First-principles data

formula, space group, system, method, remark, result
gas-phase reaction SiH3Me + HF → SiH3F + CH4, -, -, transition-state theory on PBE0-D3(BJ), not checked against measurements; the barrier from the reactants' complex may be much higher, "log10(k′/s⁻¹), with k′ the pseudo-first-order rate constant at 100 Pa co-reactant and 200 °C -12.4; log10(k′/s⁻¹), with k′ the pseudo-first-order rate constant at 100 Pa co-reactant and 300 °C -9.7; log10(k′/s⁻¹), with k′ the pseudo-first-order rate constant at 100 Pa co-reactant and 400 °C -7.8"
antiparallel ZrSe2 homobilayer with the stacking sequence AbC AcB, -, "stacking order: bottom → top, anions: uppercase", HSE06 on r2SCAN+rVV10 geometries, not checked against measurements, theoretical Eg 1.13 eV
"H-covered GaN(0001), with one In atom in the nearest like top site that isn't bonded to the site", -, "reaction H* + H* → H2(g) (recombinative desorption) at two neighbouring top atoms (Ga-H and Ga-H), H on three top atoms in four, 1.05 nm² cell", transition-state theory on rev-vdW-DF2//r2SCAN+rVV10, r2SCAN+rVV10 missed its lab check on barriers, log10 of k in 1/s for the activated step at a temperature of 700 °C 2.2; log10 of k in 1/s for the activated step at a temperature of 900 °C 4.3; log10 of k in 1/s for the activated step at a temperature of 1100 °C 5.8
a-Ta2O5 with an OH site density of 4.7 sites/nm², -, "HfCl4 adsorbed, slab cell with a surface area of 1.27 nm²", transition-state theory on HSE06-D3(BJ)//r2SCAN+rVV10, not checked against measurements; one patch of a glass that a learned potential made; the slab has a lower form, Arrhenius activation energy for molecular desorption (250 °C) 2.22 eV; log10(k_des/s⁻¹) for molecular desorption at 150 °C -8.6; log10(k_des/s⁻¹) for molecular desorption at 250 °C -3.5; log10(k_des/s⁻¹) for molecular desorption at 350 °C -0.1; log10(k_des/s⁻¹) for molecular desorption at 450 °C 2.4
GaAs, F-43m, "recoiling As atom, bonded to 4 Ga, 144-atom cell at 0 K, kicked about 3° off [111], 68° from pointing at a bonded neighbour, on a line that passes 2.1 Å from the Ga atom 4.2 Å ahead, one trajectory after a recoil of 11.9 eV", r2SCAN molecular dynamics, -, "PE at 59.28 fs, referenced to the perfect lattice 8.73 eV; PE at 95.11 fs, referenced to the perfect lattice 9.60 eV; PE at 140.11 fs, referenced to the perfect lattice 10.29 eV; PE at 200.11 fs, referenced to the perfect lattice 10.27 eV; PE at 305.11 fs, referenced to the perfect lattice 9.82 eV; PE at 455.11 fs, referenced to the perfect lattice 8.64 eV"
a-SiO2 with an OH site density of 4.1 sites/nm², -, "reaction O-H* + SiMe3(NEt2) → O-SiMe3* + HNEt2 (SiMe3(NEt2) = (diethylamino)trimethylsilane), slab cell with a surface area of 1.45 nm²", optB88-vdW//r2SCAN+rVV10, r2SCAN+rVV10 missed its lab check on barriers; one patch of a glass that a learned potential made; the reference surface relaxed to a lower form; the slab has a lower form, saddle-point energy relative to the isolated reactants -0.91 eV; highest barrier measured from an on-path minimum 0.64 eV
a single Zn adatom on one layer of pseudomorphic Zn on Cu(100), -, -, transition-state theory on RPBE with r2SCAN+rVV10's prefactor, not checked against measurements; the added element's arrangement is assumed, hopping rate per path in the easiest direction at 25 °C 7.6e+10 s⁻¹; hopping rate per path in the easiest direction at 100 °C 1.7e+11 s⁻¹
the reaction SiH3N(CH3)2* → SiH2N(CH3)2* + H* on Si-terminated TiSi(210) (axes b < c < a), -, -, r2SCAN+rVV10//rev-vdW-DF2, the same calculation in rev-vdW-DF2 missed its lab check, "forward barrier Ea,fwd, referenced to the adsorbed reactant 0.11 eV; apparent activation energy relative to the gas-phase reactant -1.61 eV"
reaction Ti(CH3)2Cp2(g) + 4 SiHCl3(g) + 4 H2(g) → TiSi2(s) + 2 SiCl4(g) + 6 C2H4(g) + 4 HCl(g), -, -, rev-vdW-DF2, "this method missed its lab check, putting depositions too far uphill", "ΔE_rxn (electronic) 3.96 eV; free energy of reaction, ΔGr, at 200 °C and a partial pressure of 1 bar for each gas 1.86 eV; free energy of reaction, ΔGr, at 300 °C and a partial pressure of 1 bar for each gas 1.34 eV; free energy of reaction, ΔGr, at 400 °C and a partial pressure of 1 bar for each gas 0.85 eV"
InGaZnO4 in a low-density amorphous state at 5.53 g/cm³, -, "In atom (bonded to 5 O; 3.81 Å from the defect) at an O vacancy holding one H (charge +1; as H on metal; the missing O was bonded to 3 Ga and 1 Zn; nearest metals Ga at 2.1 Å, Zn at 2.2 Å, Ga at 2.4 Å, Ga at 2.5 Å and Ga at 3.1 Å)", HSE06 on r2SCAN geometries, "such values missed their lab check, which had only other elements; a learned potential made the glass; the structure isn't a minimum in HSE06", ¹¹⁵In quadrupole coupling C_Q (eQV_zz/h) 121 MHz
lanthanum-doped wurtzite Al0.75Sc0.25N (8.33% of cation sites), -, "(0001) film, in-plane biaxial strain -2%, a single quasi-random Al32Sc12La4N48 configuration", DFT (LDA), not checked against measurements, a-axis lattice parameter 3.206 Å; c-axis lattice constant 5.135 Å
Ge–O bond cleavage in Ge(OH)2F-OSiH3 (a cluster model of SiGe oxide) by HF and H3O⁺ in aqueous solution, -, "associative reaction path, 1 M etchant as a preformed complex, 3 added explicit waters", r2SCAN-D4/SMD//B3LYP-D4, "this method missed its lab check; in ωB97M-V/SMD it lies below a neighboring minimum, so is no barrier from that side", "relative Gibbs energy of TS1 (Ge-F bond forming and H transfer, 25 °C, separated reactants taken as zero) 23.7 kJ/mol; G_rel of the 2nd TS (H transfer, 25 °C, reference: reactants at infinite separation) 5.1 kJ/mol; Gibbs energy of the hydrogen-transfer transition state TS5 referenced to infinitely separated reactants at 25 °C 5.4 kJ/mol"